Co₃Ni₂Cu₅ (space group P3m1, no. 156) | WC (remark: doubtful: it includes the strain energy of another functional's geometry) | ΔHf 0.04 eV atom⁻¹
ZrFe₃B₂ (space group P6/mmm, no. 191) | RPA@PBEsol (remark: doubtful: it includes the strain energy of another functional's geometry) | ΔHf -0.39 eV atom⁻¹